Within PBE, SiIn [#221] is found to have an E_form of 0.50 eV atom⁻¹.

Ag2PdSnO4 [#119] was studied in SevenNet-l3i5 (machine-learned potential), where its E_form equals -0.50 eV atom⁻¹.

Within r²SCAN, KGe2Br5 [I4/mcm] (remark: doubtful) is found to have an electron band mass of 0.37 m_0.

Within revPBE+D3(BJ), wurtzite BAs [P63mc] is found to have a calculated Eg (direct) of 2.407 eV. Experiment gives BAs (F-43m) a smallest direct gap of 4.12 eV (298 K, ellipsometry).